Np2Tl2O7 (#12); r²SCAN; minimum neptunium–oxygen bond distance d_min: 1.83 Å; minimum thallium–oxygen bond distance d_min: 2.61 Å
Cu5Pd2Rh (#139); r²SCAN; shortest Cu–Cu bond length: 2.51 Å; minimum rhodium–copper bond distance d_min: 2.51 Å; minimum palladium–copper bond distance d_min: 2.59 Å
K2UPu2S6 (C2/m); r²SCAN+rVV10; minimum uranium–sulfur bond distance d_min: 2.70 Å; minimum plutonium–sulfur bond distance d_min: 2.78 Å; minimum potassium–sulfur bond distance d_min: 3.20 Å
Mn2C (#58); r²SCAN; minimum manganese–carbon bond distance d_min: 1.97 Å
CsCrH4 (C2/m); r²SCAN; minimum chromium–hydrogen bond distance d_min: 1.66 Å; minimum cesium–hydrogen bond distance d_min: 3.00 Å
Zr2NiIn5 (P42/mnm); r²SCAN; minimum nickel–indium bond distance d_min: 2.58 Å; minimum zirconium–nickel bond distance d_min: 2.68 Å
PuPbAgO5 (#15); r²SCAN; minimum plutonium–oxygen bond distance d_min: 1.82 Å; minimum silver–oxygen bond distance d_min: 2.14 Å; minimum lead–oxygen bond distance d_min: 2.37 Å
In3Hg2CeCl6 (#12); r²SCAN+U; minimum cerium–chlorine bond distance d_min: 2.77 Å; minimum mercury–indium bond distance d_min: 2.81 Å